Computed values

| Compound | Space group | Case | Method | Result |
|---|---|---|---|---|
| MgCdZn₂Se₄ | I4̄2m | - | an optimally tuned hybrid (PBE-based, with a spin-orbit correction) | computed energy difference ΔEg between the smallest direct and fundamental band gaps using the optimally tuned (OT) hybrid 0.00 eV |
| Sr₂₄HfSn₃O₃₂ | Pm3̄m | - | r²SCANh | net spin moment 0.00 μ_B/atom |
| HgAl₂S₄ | Fd3̄m | - | DFT-r2SCAN | G 35 GPa; modulus of elasticity in tension 93 GPa |
| Y₈Si₇CO₂₈ | Cm | - | r²SCAN0 | V/N 12.6 Å3/atom |
| Sc4SbS3 | R-3m | - | DFT-r2SCAN | V/N 19.4 Å3/atom |
| Zn2OSe | I-42d | - | py-sc-fermi, on r²SCAN's energies with HSE06's band edges | EF − EV at 300 K 0.76 eV; base-10 logarithm of the hole carrier concentration per cubic centimeter at 300 K 7.8; log10 of the dissolved acceptor concentration in cm⁻³ 19.0 |
| Sr₂Fe₂OSe₂F₂ | I4/mmm | - | r²SCAN+U | density 5.25 g/cm^3 |
| Ag₂SnTe₃(010) slab | Imm2 | - | r²SCAN+rVV10 | work function φ 4.82 eV |
| Cu₂FeSiSe₄ | I4̄2m | - | DFT-r2SCAN | G 29 GPa; modulus of elasticity in tension 76 GPa |
| Ti₈ON₃ | C2/m | - | DFT-r2SCAN | G 83 GPa; modulus of elasticity in tension 217 GPa |
| Ga₁₆WTe₈Se₃₁ | Cm | - | HSEsol | V/N 24.9 Å3/atom |
| stannite Cu₂HgSiTe₄ | - | - | DFT-HSE06 | computed minimum direct band gap 0.88 eV |
| PbAl₂S₄(011) slab | Cccm | - | DFT-r2SCAN | specific surface energy 0.21 J/m² |
| Ti3NbAl2 | P-3m1 | (10-13) surface | DFT-r2SCAN | specific surface energy 2.12 J/m² |
| BiMg32Nb15O72 | P3 | - | DFT-r2SCAN | density 4.52 g/cm^3; decomposition energy (negative if stable) 1 meV per atom; cohesive energy per atom 5.92 eV atom⁻¹ |
| Pr2FeRuSi2 | P-4m2 | - | DFT-r2SCAN | G 43 GPa; modulus of elasticity in tension 108 GPa |